Q: What does DFT-r2SCAN give for YCuS₂ in #113?
A: The field gradient Vzz (S) is 5.46 ×10²¹ V/m², the field gradient's asymmetry (S) is 0.54, the quadrupole coupling size (S) is 9.17 MHz and the highest NQR line (S) is 4.80 MHz.